Computed values

- orthorhombic CdSiN2 (#33): r²SCAN theoretical density 5.91 g/cm3, formation energy ΔEcp relative to the most competing phases 17 meV atom⁻¹, cohesive energy per atom 4.55 eV atom⁻¹
- tetragonal Sc4Ga2N (#139): r²SCAN+rVV10 theoretical density 4.28 g/cm3, formation energy ΔEcp relative to the most competing phases 115 meV atom⁻¹, cohesive energy per atom 4.99 eV atom⁻¹, electronic DOS g(EF) 0.46 per eV per atom
- Cu2CdSiS4 (Pmn21): r²SCAN+rVV10 theoretical density 4.35 g/cm3, formation energy ΔEcp relative to the most competing phases -16 meV atom⁻¹, cohesive energy per atom 3.98 eV atom⁻¹ [experiment: density = 4.27 g/cm³ (orthorhombic, X-ray density)]
- In3Se4 (R-3m): optB86b-vdW theoretical density 6.16 g/cm3, formation energy ΔEcp relative to the most competing phases -14 meV atom⁻¹, electronic DOS g(EF) 0.16 per eV per atom